Simulation summary

Calculations on the band of the Si-O stretch of O bonded to Ir and Si (mixed with the rock of CH2 bonded to two C; 2 modes per cell) at the reacting site after the step O-H* + Ir(EtCp)(cod) → O-Ir(cod)* + EtCpH (cod = 1,5-cyclooctadiene) on OH-terminated α-cristobalite SiO₂(101) with 4.9 single Si-OH groups per nm² (1.6 nm² supercell) with PBEsol (remark: such values missed their lab check in r2SCAN+rVV10; another conformer than in r2SCAN+rVV10; the product may have lower forms) yield an intensity-weighted mean harmonic frequency of 990 cm⁻¹.